First-principles data

Within PBEsol, the Pt-Co compound PtCo₃ (Pm3̄m) (-0.8% isotropic strain within the (110) plane) is found to have an average in-plane stress (tensile positive) of -3.980 GPa.